When yttrium-doped HfO2, antipolar orthorhombic phase (Pbca), 6.25% of cation sites doped, 1.56% of oxygen sites vacant as compensation (0% biaxial strain relative to the polar phase's (111) plane, lowest-energy orientation for this phase, one Hf30Y2O63 SQS cell) is calculated with DFT-LDA (remark: not checked against measurements), the smallest pseudocubic lattice constant is 4.996 Å, the intermediate pseudocubic lattice parameter is 5.024 Å and the long-axis lattice parameter of the pseudocubic cell is 5.180 Å.

We ran DFT-LDA on lanthanum-doped HfO2, antipolar orthorhombic phase (Pbca), 6.25% of cation sites doped, 1.56% of oxygen sites vacant as compensation (-1% biaxial strain relative to the polar phase's (111) plane, lowest-energy orientation for this phase, one Hf30La2O63 SQS cell) (remark: not checked against measurements) and found that its smallest pseudocubic lattice constant is 4.959 Å, its intermediate pseudocubic lattice parameter is 5.021 Å and its long-axis lattice parameter of the pseudocubic cell is 5.187 Å.

We ran DFT (r2SCAN) on Pca2₁ HfO2 with Al on 6.25% and Ta on 6.25% of the cation sites (0% biaxial strain relative to the polar phase's (001) plane, lowest-energy orientation for this phase, one Hf28Al2Ta2O64 SQS cell) (remark: not checked against measurements) and found that its smallest pseudocubic lattice constant is 4.991 Å, its intermediate pseudocubic lattice parameter is 5.037 Å and its long-axis lattice parameter of the pseudocubic cell is 5.256 Å.

When gadolinium-doped ZrO2, antipolar orthorhombic phase (Pbca), 12.5% of cation sites doped, 3.12% of oxygen sites vacant as compensation (+2% biaxial strain relative to the polar phase's (111) plane, lowest-energy orientation for this phase, one Zr28Gd4O62 SQS cell) is calculated with DFT-LDA (remark: not checked against measurements), the smallest pseudocubic lattice constant is 5.091 Å, the intermediate pseudocubic lattice parameter is 5.144 Å and the long-axis lattice parameter of the pseudocubic cell is 5.244 Å.